Simulation summary

tetragonal Ti2Ru3Ni2Al3 (space group P4mm), (110) slab, film thickness 6.4 Å; DFT (PBEsol); density of states within about 0.2 eV of the Fermi level: 0.649 states/eV per atom
hexagonal Zr2In (space group P63/mmc), (11-20) slab, film thickness 10.0 Å; r2SCAN+rVV10+SOC; density of states within about 0.2 eV of the Fermi level: 1.134 states/eV per atom
tetragonal PtGaSi (space group P4/nmm); MVS; density of states within about 0.2 eV of the Fermi level: 0.325 states/eV per atom
tetragonal Sc4AsTe3 (space group I4/mmm); r2SCAN+SOC; density of states within about 0.2 eV of the Fermi level: 0.508 states/eV per atom